r²SCAN+rVV10//rev-vdW-DF2 run on Rh(Me-amd)(CO)2 adsorbed on Rh(111) precovered with 5.1 C2H5 per nm², 1.57 nm² cell, Me-amd: N,N'-dimethylacetamidinate (remark: the same calculation in rev-vdW-DF2 missed its lab check on clean surfaces; a ligand is bound by another atom than usual; the slab's lower magnetic state isn't used) finished: chemisorption or physisorption energy (negative if bound) = -2.23 eV, weakening of adsorption relative to the clean surface (positive if weaker) = 1.99 eV
r²SCAN+rVV10 run on hydroxylated rutile SnO2(110) with 4.7 terminal OH and 4.7 bridging OH per nm², with W(CO)6 adsorbed, coverage 0.78 per nm², intact finished: shortest hydrogen bond donated by surface O-H groups, H···O distance = 2.27 angstrom
HSE06 ΔSCF on r²SCAN+rVV10 geometries run on bare monoclinic-phase HfO2 (001) substrate, surface Hf atom (bonded to 4 O, and to 2 O of the adsorbate; 0.7 Å below the adsorbate-free surface's top heavy atom) beside reacted hexafluoroacetylacetone (enol) (split into C5HF6O2 (on Hf and O) and H (on O)), coverage 0.95 per nm² (remark: its lab check passed, but had no case like this; the surface is metastable, as it has a lower form; its calibration, in a metal, may not carry over; other products may be lower; less sure for a transition metal in a compound) finished: Hf 4f7/2 BE (vs. E_vac of the adsorbate-free surface, one-point calibration to experiment) = 21.84 eV
HSE run on F_O in amorphous In-Ga oxide (In:Ga = 1:1), at an O site originally bonded to Ga at 1.84 Å, Ga at 1.84 Å, In at 2.18 Å, Fermi level at the conduction band minimum, against ½F2 and ½O2 (remark: a learned potential made the glass; not checked against measurements; one site in one model; includes a lasting rearrangement of the glass) finished: defect formation energy E^f[X^q] for q = +1 = -0.38 eV
LDA run on wurtzite GaN with Cr on 8.33% of the cation sites, stress-free, one quasi-random Ga44Cr4N48 cell (remark: not checked against measurements) finished: lattice constant a = 3.154 angstrom, c = 5.142 angstrom
r²SCAN on r²SCAN+rVV10 geometries run on clean anatase-TiO2(101) slab, intact adsorbed HfCl4, coverage 0.86 per nm² finished: adsorbate-induced vacuum level shift relative to the adsorbate-free surface = 0.91 eV
rev-vdW-DF2 on r²SCAN+rVV10 geometries run on amorphous SiO2 containing one OH for every six silicon atoms (simulated as Si36O75H6), reaction Si-O + HBr → Si-Br + H-O of one molecule with one Si-O bond, at one 1.64 Å bond picked for a low transition state, with the attacked Si bonded to 4 O, and the leaving O to 2 Si at an angle of 125° to the bond (remark: not checked against measurements; the glass is a bond-switching model) finished: energy of the unreacted molecule adjacent to the bond vs. the isolated molecule and guest-free glass = -0.44 eV
rev-vdW-DF2 run on 4H-SiC(0001) with 1 ML of H atop the surface Si atoms, band of the antisymmetric deformation of CH3 bonded to N (mixed with the umbrella of CH3 bonded to N; 12 modes per cell) at the reacting site after the step Si-H* + Hf(NMe2)4 → Si-Hf(NMe2)3* + HNMe2, 1.0 nm² cell (remark: not checked against measurements; the product may have lower forms) finished: integrated IR absorption intensity per cell, polarised along the surface normal = 18 km/mol
r²SCAN with a full core hole run on amorphous Ga-Zn mixed oxide with a molar Ga-to-Zn ratio of 1:2, O atom (neighbours Ga at 1.86 Å (which has 4 O), Zn at 1.95 Å (4 O), Zn at 1.97 Å (4 O), Zn at 2.20 Å (4 O)), defect-free, quenched sample 2, 1 eV broadening, energy scale calibrated to ZnO's measured peak (remark: such values missed their lab check; a learned potential made the glass) finished: onset energy of the oxygen K-edge NEXAFS spectrum at the 0.25 Mb level = 532.50 eV, centroid energy of the O K-edge absorption spectrum between 528 and 548 eV = 538.97 eV, location of the 1st of 3 maxima in the O K-edge absorption cross-section = 534.3 eV, absorption peak position E_peak at the O K edge (peak 2 of 3) = 536.5 eV, hν at O K-edge XAS peak 3 of 3 = 544.5 eV
DD-PBE0 on HSE06 geometries run on zincite (ZnO), Ag_Zn–Ga_Zn complex, charge +1, spin 1/2, about C1 symmetry, nucleus: O with 3 Zn at 1.94 to 1.99 Å and 1 Ag at 2.08 Å, 2.08 Å from the atom with the most spin finished: isotropic hyperfine parameter a for ¹⁷O = -18.7 MHz, ¹⁷O anisotropic HFCC A_aniso (A∥ = A_iso + 2A_aniso) = -23.1 MHz, ¹⁷O C_Q = -1.92 MHz, integrated spin magnetization in the atom's Voronoi volume = 0.136 electrons
r²SCAN+rVV10 run on α-cristobalite SiO2(101) with 4.9 single silanols per nm², reaction O-Si(SiCl3)Cl2* + H2 → O-SiH(SiCl3)Cl* + HCl (co-reactant's ligand exchange; following O-H* + Si2Cl6 → O-Si(SiCl3)Cl2* + HCl; the grafted Si is bonded to one O of the surface; SiCl3 = trichlorosilyl), 1.63 nm² cell finished: length of the new silicon–hydrogen bond in the reaction product = 1.48 angstrom
r²SCAN molecular dynamics run on initially bare Si(100), with buckled dimers (p(2×2)), then modified (added Br: 8.5 per nm²), recoil ejection of Br from the surface, kick along the outward normal to the Br atom, which has 1 Br-Si bond to the surface and is outermost, 1.18 nm² cell at 0 K, one trajectory after a recoil of 3.668 eV, the departing fragment being the kicked atoms with any ligands that hung on them, less any that have broken away finished: force pulling the departing fragment back at t = 356.63 fs = -0.27 eV/Å, force pulling the departing fragment back at t = 436.13 fs = -0.01 eV/Å
HSE run on theta-Al2O3, F_O–H_i complex, charge +1, spin 1/2, on the O site with 3 Al at a mean 1.83 Å, about C1 symmetry, nucleus: O with 4 Al at 1.77 to 2.00 Å, 2.25 Å from the atom with the most spin (remark: this charge is never the stable one) finished: isotropic hyperfine parameter a for ¹⁷O = -28.4 MHz, ¹⁷O anisotropic HFCC A_aniso (A∥ = A_iso + 2A_aniso) = -5.98 MHz, ¹⁷O C_Q = -0.84 MHz, EFG asymmetry (V_xx − V_yy)/V_zz = 0.21, integrated spin magnetization in the atom's Voronoi volume = 0.033 electrons, l = 0 projected spin population in the atom's PAW sphere = 0.003 electrons
PBEsol on rescaled r²SCAN geometries run on Cu in Fm-3m, Ta_Cu–S_Cu defect pair, 108-site supercell, 3.94 Å apart, on lattice sites 3.57 Å apart, sharing no host neighbours (remark: the same calculation in r2SCAN missed its lab check on indium's pairs in Cu and Ag; the interaction reaches far, so further shells and periodic images may matter) finished: pair binding energy (positive when binding is favorable) = -0.174 eV
ωB97M-V//ωB97X-D3(BJ) run on the reactant complex of the gas-phase oxidative addition Ir(Me-amd)(CO) + SiH2Cl2 → Ir(Me-amd)(SiH2Cl)Cl(CO), singlet; Me-amd: N,N'-dimethylacetamidinate (remark: not checked against measurements) finished: H_rel (298 K, separated reactants as zero) = -23.3 kJ/mol
RPBE//rev-vdW-DF2 run on an adlayer of CO on Al/Ru-terminated RuAl(110), 1.01 nm² cell (remark: not checked against measurements) finished: mean energy of adsorption per adsorbed species at 11.8 nm⁻² (more negative = stronger binding, zero = unbound) = -1.23 eV, mean energy of adsorption per adsorbed species at 12.8 nm⁻² (more negative = stronger binding, zero = unbound) = -1.05 eV
rev-vdW-DF2 run on NH2 adsorbed on Al/Cu-terminated θ-CuAl2 (101) slab finished: minimum bond length from adsorbed-species nitrogen to surface aluminum = 1.88 angstrom, minimum bond length from adsorbed-species nitrogen to surface copper = 2.08 angstrom, N–H bond distance in the adsorbate = 1.02 angstrom
r²SCAN run on amorphous Ta40W35Si25 with one W atom replaced by Au, mean over sites (remark: not checked against measurements; a learned potential made the glass; only 1 site gave a value; sites were chosen for an easy hop of the host's atom) finished: vacancy binding energy, E_b, with a neighbouring W vacancy (positive if attractive) = 0.30 eV, energy barrier for hopping into an adjacent W vacancy = 2.24 eV, Q − Q_self for the vacancy hop, with W as the self-diffusing atom (barrier difference less binding) = -0.83 eV
HSE run on wurtzite GaN in P63mc, As on N's site next to interstitial F, charge 0, spin 1/2, about Cs symmetry, nucleus: N with 4 Ga at 1.92 to 1.98 Å, 3.17 Å from the atom with the most spin (remark: this charge is never the stable one) finished: N_p↑ − N_p↓ in the atom's PAW sphere = 0.071 electrons
HSE run on β-Ga2O3, Be_Ga–C_O complex, charge 0, spin 1/2, on the Ga site with 4 O at a mean 1.84 Å and the O site with 3 Ga at a mean 1.87 Å, about C1 symmetry, nucleus: O with 1 Be at 1.67 Å and 3 Ga at 2.00 to 2.09 Å, 2.8 Å from the atom with the most spin (remark: this charge is never the stable one) finished: isotropic hyperfine parameter a for ¹⁷O = -13.3 MHz, ¹⁷O anisotropic HFCC A_aniso (A∥ = A_iso + 2A_aniso) = -4.36 MHz, ¹⁷O C_Q = -0.76 MHz, EFG asymmetry (V_xx − V_yy)/V_zz = 0.51, integrated spin magnetization in the atom's Voronoi volume = 0.025 electrons, l = 0 projected spin population in the atom's PAW sphere = 0.002 electrons
r²SCAN run on defect complex of C_O and H near the interface of amorphous HfO2 on amorphous InGaZnO4, 6.7 Å into the amorphous InGaZnO4 from interface 1 (remark: one site in one model; includes a wider rearrangement of the stack; an unsure charge correction; the passivant doesn't stay bonded at the defect; a nearby site is lower; a lower state of another sort isn't counted; not checked against measurements) finished: ΔE_pass relative to H2 molecules, E_F at mid-gap of a-InGaZnO4 (negative = exothermic) = -0.43 eV
r²SCAN run on H-doped α-Ga2O3 (space group R-3c), 1.04% H on the O sublattice, 6.5×10²⁰ cm⁻³, periodic array of neutral dopants, at the undoped r2SCAN lattice, no spin-orbit coupling (remark: the same calculation in HSE06 missed its lab check) finished: optical effective mass for the same electron doping modeled by a rigid Fermi-level shift in the undoped host = 0.374 mₑ, bare plasma frequency ω_p of the pristine host under rigid-band n-type doping to the same carrier density = 1.55 eV
LAK with a full core hole on r²SCAN geometries run on amorphous Ga-Zn mixed oxide with a molar Ga-to-Zn ratio of 2:1, O atom (neighbours Ga at 1.85 Å (which has 4 O), Zn at 1.94 Å (4 O), Zn at 2.09 Å (4 O), Zn at 2.14 Å (2 O); 2.93 Å from the defect) at an O vacancy (charge 0; the missing O was bonded to 1 Ga and 2 Zn; nearest metals Zn at 1.3 Å, Ga at 1.8 Å, Zn at 2.8 Å, Ga at 3.0 Å and Zn at 3.1 Å) (remark: such values missed their lab check; a learned potential made the glass; includes a lasting rearrangement of the glass) finished: chemical shift of the O K absorption edge onset vs. the same atom with the defect absent = 0.02 eV, centre-of-gravity shift of the O K-edge absorption spectrum with respect to the same atom in the defect-free cell = -0.25 eV
PBEsol ΔSCF on r²SCAN+rVV10 geometries run on clean Ge(100)-p(2×2) with buckled dimers, surface Ge atom (bonded to 4 Ge, and to Ti of the adsorbate; 1.7 Å below the adsorbate-free surface's top heavy atom) beside the adsorbed product of the step TiCl4 → TiCl3* + Cl*, coverage 0.78 per nm² (remark: its lab check passed, but had no case like this; a 3p hole stands in for the 3d one; the product may have lower forms) finished: Ge 3d5/2 BE (vs. E_vac of the adsorbate-free surface, one-point calibration to experiment) = 33.81 eV, binding energy offset of the germanium 3d5/2 photoemission peak from the substrate's own peak = -0.01 eV
ωB97M-V/SMD//B3LYP-D4 run on the aqueous cleavage of the Ge-Si bond of Ge(SiH3)(OH)2-SiH3 (a cluster model of SiGe) by HF2⁻, 6 further explicit waters, etchant at 1 mol/L, associative path (remark: this method missed its lab check) finished: ΔG_RC relative to isolated reactants (T = 25 °C) = 18.1 kJ/mol, relative free energy ΔG of the adduct IM1 at 25 °C (separated reactants taken as zero) = 37.5 kJ/mol, Gibbs free energy of TS2 (Ge–Si bond cleavage) relative to the separated reactants at 25 °C = 140.1 kJ/mol, G_rel of intermediate 2 after bond scission and attachment of a new group to the center (25 °C, reference: separated reactants) = 134.1 kJ/mol, free energy of the third transition state (2 hydrogen transfers) relative to the isolated reactants at 25 °C = 136.6 kJ/mol, ΔG_PC relative to isolated reactants (T = 25 °C) = -9.6 kJ/mol
r²SCAN run on O on N's site with added H near the interface of Si3N4 on the polar faces of Al0.25Ga0.75N, 4.1 Å into the Al0.25Ga0.75N from interface 1, the metal face, (0001), of Al0.25Ga0.75N against Si3N4 (remark: one site in one model; the passivant doesn't stay bonded at the defect; not checked against measurements) finished: hydrogen binding energy (> 0 if bound) relative to the interstitial 5.8 Å within Al0.25Ga0.75N, E_F at the CBM of Al0.25Ga0.75N = 0.93 eV
GGA-PBEsol run on (Ge, Ti):ZrO2, antipolar orthorhombic Pbca, Ge/(all cations) = 6.25%, Ti/(all cations) = 6.25%, stress-free, one quasi-random Zr28Ge2Ti2O64 cell (remark: not checked against measurements; the polar phase is strongly distorted) finished: energy difference from the polar Pca2_1 phase, E − E(Pca2_1) = 22.2 meV per formula unit
HSE06 on r²SCAN geometries run on amorphous In-Ga-Zn-O (In:Ga:Zn = 1:3:6), O atom (bonded to 1 In, 1 Ga and 1 Zn; 2.74 Å from the defect) at an O vacancy holding two H (charge +2; as one H on metal and a hydroxyl; the missing O was bonded to 1 Ga and 3 Zn; nearest metals Ga at 1.6 Å, Zn at 2.1 Å, Zn at 2.1 Å, Zn at 2.6 Å and In at 3.4 Å) (remark: such values missed their lab check; a learned potential made the glass) finished: nuclear quadrupole coupling constant C_Q of ¹⁷O = 5.22 MHz
ωB97M-V/SMD//B3LYP-D4 run on aqueous Ge-Si scission with HF as the etching species (GeH2(SiH3)-SiH3 cluster for SiGe), no further explicit waters, etchant at 1 mol/L, direct path with no adduct (remark: this method missed its lab check; ωB97M-V's barriers for Ge and SiGe are far above those from measured etch rates) finished: in vacuo electronic energy contribution to the free energy of activation at 25 °C = 213.4 kJ/mol, continuum solvation contribution to ΔG‡ at 25 °C = -43.5 kJ/mol, ZPE contribution to ΔG‡ at 25 °C = -2.9 kJ/mol, finite-temperature enthalpy correction to the Gibbs free energy barrier (without ZPVE) at 25 °C = -1.5 kJ/mol, -TΔS term in the Gibbs free energy barrier at 25 °C = 30.1 kJ/mol
r²SCAN+rVV10//rev-vdW-DF2 run on SiH3N(CH3)2 on the Si-terminated IrSi(011) surface (axes b < a < c) with a precoverage of 7.6 Si per nm², 1.57 nm² cell (remark: the same calculation in rev-vdW-DF2 missed its lab check on clean surfaces; a pose with a barely broken bond is lower; an adsorbed state may be short-lived; it may split as it lands) finished: weakening of adsorption relative to the clean surface (positive if weaker) = 0.65 eV
transition-state theory with Eckart tunneling on ωB97M-V//ωB97X-D3(BJ) run on the gas-phase protolysis MoOCl3 + (CH3)3CNH2 → MoO((CH3)3CNH)Cl2 + HCl (remark: this method missed its lab check on rates; the pair may be trapped as a complex) finished: log10 k_HPL at 100 °C (k in cm³/molecule/s) = -19.0, log10 k_HPL at 200 °C (k in cm³/molecule/s) = -18.3, log10 k_HPL at 300 °C (k in cm³/molecule/s) = -17.9, log10 k_HPL at 400 °C (k in cm³/molecule/s) = -17.5
r²SCAN+rVV10 run on 1T-HfS2 in P-3m1, Ca on Hf's site finished: N_unpaired (q = -1) = 1, N_unpaired (q = -2) = 0.0